compound; space group; case; theory; remark; result
α-cristobalite SiO₂(101) with 4.9 Q³ silanols/nm²; -; Si atom (bonded to 2 H, and to O of the surface) of intact adsorbed SiH2, coverage 0.61 × 10¹⁴ cm⁻²; HSE06 ΔSCF on r2SCAN+rVV10 geometries; "its lab check passed, but had no case like this; at best metastable, as a reacted form is lower"; "Si 2p3/2 BE (vs. E_vac of the adsorbate-free surface, one-point calibration to experiment) 106.11 eV; Si 2p3/2 relative binding energy (substrate line set to zero) -2.58 eV"
low-density a-InGaZnO₄ (ρ = 5.24 g/cm³); -; "Zn atom (neighbours O at 1.97, 1.97 and 2.02 Å; H at 1.64 Å; nearest metal Zn at 3.10 Å; 1.64 Å from the defect) at interstitial H (charge -1; as H on metal; nearest metals Zn at 1.6 Å, In at 2.0 Å, Ga at 2.9 Å, Ga at 3.1 Å and In at 3.3 Å)"; HSE06 ΔSCF on r2SCAN geometries; "not checked against measurements; a learned potential made the glass; usually not the lowest form at this charge; without the cell's charged background, about 0.2 eV higher per unit of positive charge"; E_B(Zn 2p) − ⟨E_B(Zn 2p, defect-free film)⟩ -0.24 eV
SiMe3Cl adsorbed on bare Si(100), with buckled dimers (p(2×2)); -; coverage 0.85 per nm², reacted: split into SiC3H9 (on Si) and Cl (on Si), 1 Si-Cl bond opened; ωB97M-V//r2SCAN+rVV10; "the same calculation in r2SCAN+rVV10 missed its lab check; other products may be lower"; energy of reactive adsorption from the gas phase, negative for exothermic adsorption -2.47 eV
monoclinic HfO₂; P2₁/c; complex formed by an oxygen vacancy and silicon at the hafnium position (VO–SiHf), charge -1, spin 1/2, on the O site with 3 Hf at a mean 2.08 Å, about C1 symmetry, nucleus: O with 3 Hf at 2.06 to 2.11 Å, 2.83 Å from the atom with the most spin; DD-PBE0 on HSE06 geometries; -; "¹⁷O A_iso -36.8 MHz; ¹⁷O anisotropic HFCC A_aniso (A∥ = A_iso + 2A_aniso) -3.96 MHz; ¹⁷O quadrupolar coupling constant C_Q 1.12 MHz; net spin within the atom's Voronoi cell 0.044 electrons"
the reaction Ru(CH2CHCHCH2)(PhEt)(g) + 12 O2(g) → Ru(s) + 12 CO2(g) + 8 H2(g); -; PhEt: ethylbenzene; ωB97M(2) with measured sublimation enthalpies; the same calculation in ωB97M-V missed its lab check; ΔH_rxn(298 K) -49.69 eV